Calculated properties

quartz-type GeO₂, P atom occupying a Ge lattice site paired with a Hf atom occupying a Ge lattice site, charge 0, spin 1/2, about C1 symmetry, nucleus: Ge with 4 O at 1.73 to 1.75 Å, 3.2 Å from the atom with the most spin
functional: r2SCAN on HSE06 geometries
remark: this charge is never the stable one
germanium-73 quadrupole coupling constant (QCC): 11.1 MHz
N↑ − N↓ in the atom's Voronoi cell: 0.017 electrons